[r²SCAN] VScB₄, (112̄0) slab, ca. 8 Å thick, outermost scandium exchanged for titanium: calculated bandgap energy = 0.0 eV
[LDA] CuPd₂Fe, (100) slab, ~8 Å thick ({110} of the parent tetragonal lattice): density of states N(E) averaged over approximately E_F ± 0.2 eV = 0.849 states/eV per atom, spin polarization near E_F = -63.55 %, largest local magnetic moment (spin contribution) = 3.234 μB
[LDA] V5Co (Cmmm) (remark: doubtful: it includes the strain energy of another functional's geometry): formation energy per atom = -0.1 eV atom⁻¹
[HSE06+D3(BJ)] MgC5P2H16O9Cl2 (P-1), neutral O vacancy (site 1 of 9), 70-atom cell: calculated largest spacing between adjacent energy levels near the Fermi level = 6.183 eV, calculated ε(lowest unoccupied) − ε(highest occupied) = 6.183 eV
[PBEsol] ZnAuYLa (P4mm, #99), neutral Au_Y center, 32 atoms per supercell, pure elements as reference: E_f = 0.7 eV
[r²SCAN] TaNbP2 (C2), Zr substituting for Ta (site 2 of 2), 1 in 9: ΔE_sub = -0.5 eV
[r²SCAN] Sc₂LuYO₆ (R3, #146), neutral V_Y center, periodic cell with 40 atoms: net spin magnetic moment per cell = 3 μB, largest local magnetic moment (spin contribution) = 0.617 μB
[r²SCAN+SOC] Cu₉Ag (Cmmm, #65), neutral V_Ag center, periodic cell with 50 atoms: density of states N(E) averaged over approximately E_F ± 0.4 eV = 0.277 states/eV per atom
[PBEsol] LuYSrF₈ (C2, #5): optical absorption threshold at 10 per micron = 7.992 eV, reflectance at 589 nm = 5.842 %, optical constant n at 589 nm = 1.637, extinction coefficient κ (λ = 589 nm) = 0.000, optical constant n at 193 nm = 1.828, extinction coefficient κ (λ = 193 nm) = 0.000
[r²SCAN] Cd4FeOSe4 (I-4), (100) surface, 18.1 Å film: surface energy σ = 0.6 J m⁻²
[HSE06] AgNaFr₂S₂ (C2/m, #12): calculated bandgap energy = 2.4 eV
[LDA] TiS₂ (P6₃mc, #186), isolated sheet, number of layers: 5 (remark: doubtful): electron work function = 6.0 eV